| Formula | Symmetry | Case | Method | Result | expt. |
|---|---|---|---|---|---|
| Bi2ScAlO6 | P4/mmm, #123 | - | r2SCAN | formation energy -2.17 eV per atom | - |
| SnSe2 (tin diselenide) | - | freestanding sheet | MACE-MPA-0 (machine-learned potential) | lowest Γ-point phonon frequency excluding acoustic modes (imaginary reported as negative) 111.6 cm-1 | - |
| SnO2 (tin dioxide) | P3221, #154 | - | LAK | effective mass of electrons 0.33 m0 | SnO2 (P42/mnm): electron mass = 0.3 m_e (density-of-states) |
| MgNb2O6 (magnesium niobate) | P21212, #18 | - | SevenNet-0+D3(BJ) (machine-learned potential) | bulk modulus B 138 GPa | - |